DFT results

crystal	system	functional	remark	result
surface step CH2CH(ads) → C2H2(ads) + H(ads) on CsCl-structured RuSi(110) with mixed Ru/Si termination	-	r2SCAN+rVV10//rev-vdW-DF2	not checked against measurements	surface reaction energy ΔE, each adsorbate in its own cell 0.51 eV
non-crystalline SiO2 with 4.1 surface OH groups per square nanometer	reaction O-[C8H11O2Si]* + Ru(EtCp)2 → O-Ru(EtCp)* + [C8H11O2Si]EtCp (Ru(EtCp)2 = bis(ethylcyclopentadienyl)ruthenium) at a full inhibitor layer of trimethoxy(phenyl)silane (bound by SiPh(OMe)3 + H* → SiC8H11O2* + CH4O; 2.1 per nm²), less one molecule per cell,, 1.45 nm² cell	r2SCAN+rVV10	not checked against measurements; one patch of a glass that a learned potential made; the reference layer relaxed to a lower form; the slab has a lower form	reaction energy to the adsorbed products, relative to the separated reactants 2.99 eV; ΔE_rxn (separated reactants → separated products) 3.77 eV